Computed values

zinc-blende GaSb (space group F-43m), interstitial H, charge -1 by r2SCAN => d(H–Ga) to the closest Ga atom 1.62 Å, H–Ga stretching force constant for the nearest Ga atom 8.7 eV/Å², 2nd to 4th shortest H–Ga interatomic distance 2.70 Å, radial force constant kr between H and each of the 2nd to 4th closest neighbouring Ga atoms -0.2 eV/Å², H–Sb distance to the 3 nearest Sb neighbors 3.06 Å, force constant k of the H–Sb stretch (3 nearest Sb atoms) 0.2 eV/Å²